{"compound": "MgO", "space_group": "Fm-3m", "system": "Zn on Mg's site, neutral", "method": "r2SCAN", "Zn off-centering distance d_off [angstrom]": 0.00}
{"compound": "zinc-blende aluminium arsenide", "space_group": "F-43m", "system": "zinc on the aluminum site, charge -1", "method": "r2SCAN", "Zn off-centering distance d_off [angstrom]": 0.00}
{"compound": "cubic diindium trioxide", "system": "zinc on the indium site, C2-symmetric In site, charge -1", "method": "r2SCAN", "Zn off-centering distance d_off [angstrom]": 0.03}